Compound; Space group; Case; Functional; Result
GaB5P6; Cm; +1.5% biaxial strain in the (001) plane; MACE-MPA-0 (machine-learned potential); volume 13.1 Å^3/atom
ScAuAl; F-43m; -; r²SCAN; lowest optical-branch frequency at the BZ center (negative for an imaginary mode) 176.1 cm-1